the gas-phase dissociative electron attachment e⁻ + GeH3(NH2) → GeH2(NH2) + H⁻
functional: PBE0-D3(BJ)//ωB97X-D3(BJ)
remark: not checked against measurements
thermochemical threshold energy at 0 K: 2.70 eV

the gas-phase ion-pair formation e⁻ + MeOH → CH3⁺ + OH⁻ + e⁻, parent molecule: methanol
functional: ωB97M-V//ωB97X-D3(BJ)
remark: not checked against measurements
thermochemical threshold energy at 0 K: 11.93 eV

the gas-phase dissociative ionization e⁻ + MgH(OEt) → MgH + OEt⁺ (rearranged) + 2 e⁻
functional: PBE0-D3(BJ)//ωB97X-D3(BJ)
remark: not checked against measurements
thermochemical threshold energy at 0 K: 10.24 eV

gas-phase electron-impact dissociative ionization SiClBr$_2$I + e⁻ → Cl⁺ + SiBr$_2$I + 2e⁻
functional: CCSD(T)//ωB97X-D3(BJ)
remark: not checked against measurements
thermochemical threshold energy at 0 K: 17.32 eV

Cl⁻ + RuClBr⁺ ion-pair channel of gas-phase RuCl2Br under electron impact
functional: CCSD(T)//ωB97X-D3(BJ)
remark: not checked against measurements
thermochemical threshold energy at 0 K: 8.47 eV

electron-induced heterolytic cleavage of an isolated InCl$_2$(NC$_4$H$_8$) molecule into Cl⁻ and the ion–neutral complex InCl(NC$_4$H$_8$)⁺, ligand: pyrrolidino
functional: ωB97M-V//ωB97X-D3(BJ)
remark: not checked against measurements
thermochemical threshold energy at 0 K: 4.97 eV

the gas-phase ion-pair formation e⁻ + B(OH) → B⁺ + OH⁻ + e⁻
functional: ωB97M-V//ωB97X-D3(BJ)
remark: not checked against measurements
thermochemical threshold energy at 0 K: 13.39 eV

gas-phase ion-pair formation e⁻ + GaMe2(CH2tBu) → GaMe(CH2tBu)⁺ + CH3⁻ + e⁻
functional: B2GP-PLYP-D3(BJ)//ωB97X-D3(BJ)
remark: not checked against measurements
thermochemical threshold energy at 0 K: 8.76 eV

gas-phase dissociative ionization e⁻ + AsH2(SiMe3) → AsH2 + SiMe3⁺ + 2 e⁻
functional: ωB97M-V//ωB97X-D3(BJ)
remark: not checked against measurements
thermochemical threshold energy at 0 K: 9.04 eV

gas-phase electron-impact dissociative ionization MgFCl + e⁻ → Cl⁺ + MgF + 2e⁻
functional: PBE0-D3(BJ)//ωB97X-D3(BJ)
remark: not checked against measurements
thermochemical threshold energy at 0 K: 17.57 eV

gas-phase electron-impact dissociative ionization e + SiHBrI$_2$ → SiHBrI⁺ + I + 2e
functional: ωB97M-V//ωB97X-D3(BJ)
remark: not checked against measurements
thermochemical threshold energy at 0 K: 10.42 eV

the gas-phase dissociative ionization e⁻ + IrBr(CO)2 → Ir(CO)2 + Br⁺ + 2 e⁻
functional: B2GP-PLYP-D3(BJ)//ωB97X-D3(BJ)
remark: not checked against measurements; includes a large, rough spin-orbit shift
thermochemical threshold energy at 0 K: 15.17 eV

the gas-phase dissociative ionization e⁻ + TaCl4(OSiH3) → TaCl4⁺ + SiH3O + 2 e⁻
functional: B2GP-PLYP-D3(BJ)//ωB97X-D3(BJ)
remark: not checked against measurements
thermochemical threshold energy at 0 K: 11.97 eV

gas-phase dissociative ionization e⁻ + SiF2(SMe) → SiF2 + SMe⁺ + 2 e⁻
functional: PBE0-D3(BJ)//ωB97X-D3(BJ)
remark: not checked against measurements
thermochemical threshold energy at 0 K: 10.92 eV

the gas-phase dissociative ionization e⁻ + TiBr2 → TiBr + Br⁺ + 2 e⁻
functional: r2SCAN-D4//ωB97X-D3(BJ)
remark: not checked against measurements
thermochemical threshold energy at 0 K: 16.18 eV

gas-phase dissociative ionization e⁻ + SH(OiPr) → S(OiPr) + H⁺ + 2 e⁻
functional: B2GP-PLYP-D3(BJ)//ωB97X-D3(BJ)
remark: not checked against measurements
thermochemical threshold energy at 0 K: 16.67 eV

dissociative electron ionisation of an isolated MoCl$_2$(OH) molecule into MoCl$_2$⁺, neutral OH and 2 outgoing electrons
functional: B2GP-PLYP-D3(BJ)//ωB97X-D3(BJ)
remark: not checked against measurements
thermochemical threshold energy at 0 K: 12.87 eV

gas-phase electron-impact dissociative ionization SnH$_3$F + e⁻ → H⁺ + SnH$_2$F + 2e⁻
functional: PBE0-D3(BJ)//ωB97X-D3(BJ)
remark: not checked against measurements
thermochemical threshold energy at 0 K: 16.70 eV

gas-phase dissociative electron attachment e⁻ + SnMe(NH2) → Sn(NH2)⁻ + CH3
functional: r2SCAN-D4//ωB97X-D3(BJ)
remark: not checked against measurements
thermochemical threshold energy at 0 K: 1.58 eV

the gas-phase dissociative ionization e⁻ + SiClBrI2 → SiClI2 + Br⁺ + 2 e⁻
functional: CCSD(T)//ωB97X-D3(BJ)
remark: not checked against measurements
thermochemical threshold energy at 0 K: 15.33 eV

gas-phase electron-impact dissociative ionization PF$_2$Cl + e⁻ → Cl⁺ + PF$_2$ + 2e⁻
functional: B2GP-PLYP-D3(BJ)//ωB97X-D3(BJ)
remark: not checked against measurements
thermochemical threshold energy at 0 K: 16.46 eV

the gas-phase dissociative electron attachment e⁻ + CuCl(C2H4) → Cu(C2H4) + Cl⁻
functional: B2GP-PLYP-D3(BJ)//ωB97X-D3(BJ)
remark: not checked against measurements
thermochemical threshold energy at 0 K: 1.68 eV

the gas-phase dissociative electron attachment e⁻ + LuH2 → LuH + H⁻
functional: ωB97M-V//ωB97X-D3(BJ)
remark: not checked against measurements
thermochemical threshold energy at 0 K: 1.45 eV

gas-phase dissociative electron attachment e⁻ + Zn(OH)(iPr-amd) → Zn(iPr-amd) + OH⁻, iPr-amd: N,N'-diisopropylacetamidinato
functional: r2SCAN-D4//ωB97X-D3(BJ)
remark: not checked against measurements
thermochemical threshold energy at 0 K: 2.53 eV

gas-phase dissociative electron attachment e⁻ + ZnMe(SiH3) → Zn(SiH3) + CH3⁻
functional: PBE0-D3(BJ)//ωB97X-D3(BJ)
remark: not checked against measurements
thermochemical threshold energy at 0 K: 2.98 eV

the gas-phase dissociative ionization e⁻ + AlF(OH) → AlF⁺ + OH + 2 e⁻
functional: PBE0-D3(BJ)//ωB97X-D3(BJ)
remark: not checked against measurements
thermochemical threshold energy at 0 K: 12.88 eV

gas-phase dissociative ionization e⁻ + PCl2(OtBu) → PCl2⁺ + OtBu + 2 e⁻
functional: PBE0-D3(BJ)//ωB97X-D3(BJ)
remark: not checked against measurements
thermochemical threshold energy at 0 K: 12.19 eV

dissociative electron attachment to gas-phase SeF$_3$ yielding SeF$_2$⁻ + F
functional: ωB97M-V//ωB97X-D3(BJ)
remark: not checked against measurements
thermochemical threshold energy at 0 K: 0.57 eV

gas-phase ion-pair formation e⁻ + TaEtCl → TaCl⁻ + C2H5⁺ + e⁻
functional: PBE0-D3(BJ)//ωB97X-D3(BJ)
remark: not checked against measurements; a ground state's spin is unsure
thermochemical threshold energy at 0 K: 10.19 eV

the gas-phase dissociative ionization e⁻ + SiMe2I2 → SiMe2I + I⁺ + 2 e⁻
functional: B2GP-PLYP-D3(BJ)//ωB97X-D3(BJ)
remark: not checked against measurements
thermochemical threshold energy at 0 K: 13.55 eV

gas-phase electron-impact dissociative ionization ZnCl(NiPr$_2$) + e⁻ → NiPr$_2$⁺ (rearranged) + ZnCl + 2e⁻
functional: r2SCAN-D4//ωB97X-D3(BJ)
remark: not checked against measurements
thermochemical threshold energy at 0 K: 8.10 eV

the gas-phase dissociative ionization e⁻ + Mo(MeCp) → Mo + MeCp⁺ + 2 e⁻
functional: ωB97M-V//ωB97X-D3(BJ)
remark: not checked against measurements; a ground state's spin is unsure
thermochemical threshold energy at 0 K: 10.24 eV